Simulation summary

## MgCo6Si6 (magnesium cobalt silicide) (P6/mmm)
DFT-r2SCAN results
formation energy from the elements: -0.33 eV per atom

## Ir3Ga4Ge3 (Im-3m)
DFT-r2SCAN results
formation energy from the elements: -0.28 eV per atom

## Ac3C4 (actinium carbide) (Cmmm)
DFT-r2SCAN results
formation energy from the elements: 0.00 eV per atom

## Au3NbTe3Se (R3m)
r²SCAN+rVV10 results
formation energy from the elements: 0.14 eV per atom

## Ca3SnTe4 (Cmcm)
r²SCAN+rVV10 results
formation energy from the elements: -1.48 eV per atom

## LiCu4B10C10N10I5 (P1)
r²SCAN+rVV10 results
formation energy from the elements: -0.77 eV per atom

## Y2MgZrS6 (yttrium magnesium zirconium sulfide) (P21/c)
r²SCAN+rVV10 results
formation energy from the elements: -2.09 eV per atom

## Mo2SiAs (P-6m2)
DFT-r2SCAN results
formation energy from the elements: -0.29 eV per atom

## Ni(ClO3)2 (Pa-3)
r²SCAN+U results
formation energy from the elements: -0.28 eV per atom

## CsIO3 (Pmn21)
DFT-r2SCAN results
formation energy from the elements: -1.02 eV per atom
measured: CsIO3 (phase not stated): formation enthalpy = -525.9 kJ/mol (298 K)

## SrCu2O4 (Fmmm)
HSE06+D3 results
formation energy from the elements: -1.21 eV per atom

## K-Ga-Al compound KGaAl6 (R-3m)
DFT-r2SCAN results
formation energy from the elements: 0.03 eV per atom